| Formula | Symmetry | System | Method | Remark | ⁶⁷Zn Fermi contact parameter a [MHz] | Zn-67 anisotropic HFCC A_dip (A∥ = A_iso + 2A_dip) [MHz] |
|---|---|---|---|---|---|---|
| wurtzite ZnO | P63mc | Ni on Zn's site, charge +1, spin 3/2, about C3v symmetry, nucleus: Zn with 4 O at 1.96 to 2.03 Å, 3.22 Å from the atom with the most spin, mean of 3 alike | PBEsol on HSE06 geometries | the isotropic part lacks core polarization | -0.67 | 0.38 |